DFT results

Task: estimate the DFT-PBEsol result for Hg$_{2}$Mg$_{2}$SeTe$_{3}$ [P3m1].
Answer: V/N 33 Å3/atom